Computed values

* free-standing (011) slab of polar orthorhombic (Pca21) HfO₂ with 8 cation layers, polar axis along c, 2 O per surface replaced by 2 F each, per 37 Å² cell: PBEsol on r²SCAN+rVV10 geometries (remark: not checked against measurements) parent-crystal ΔE vs. bulk monoclinic (P21/c) 60.0 meV per cation, electron potential energy in vacuum outside the positive polar surface minus that outside the negative one -1.74 eV
* t-ZrO₂ (110) slab in vacuum (P42/nmc, 6 cation layers), pristine surface, indexed using lattice parameters 3.6, 3.6 and 5.2 Å: PBEsol on r²SCAN+rVV10 geometries (remark: not checked against measurements) parent-crystal ΔE vs. bulk monoclinic (P21/c) 78.7 meV per cation
* free-standing (010) slab of nonpolar orthorhombic (Pbcn) Hf₀.₅Zr₀.₅O₂ with 6 cation layers, orientation given in the axes of a 4.9 × 5.7 × 5.2 Å cell, Hf planes alternating with Zr planes, 2 H₂O per surface, in-plane cell area 26 Å²: one-shot HSE06 on r²SCAN+rVV10 orbitals and geometries (remark: not checked against measurements) parent-crystal ΔE vs. bulk monoclinic (P21/c) 82.2 meV per cation